DFT results

We ran r2SCAN+rVV10 on triclinic C15H9Br3N2O2 (space group P1) and found that its volume is 12 Å³/atom. We ran r2SCAN meta-GGA on C14 YbOs2 and found that its volume is 17 Å³/atom.